GaIr$_4$La$_2$Ge$_3$ in P$\bar{4}$m2, no. 115, on the lattice of La2Ir4GaSi3 by TASK => density of states N(E) averaged over approximately E$_F$ ± 0.2 eV 0.520 states/eV per atom